Simulation summary

At the r²SCAN+rVV10 level, EtI adsorbed on Ru(0001), with a quarter layer of O in hcp hollows (2×2) (adsorbed without dissociation, 0.99/nm²) shows a shortest bond from adsorbate I to surface Ru of 2.71 Å, a largest change in I-C bond length on adsorption of 0.032 Å, a largest change in C-C bond length on adsorption of -0.005 Å and a largest change in C-H bond length on adsorption of 0.003 Å.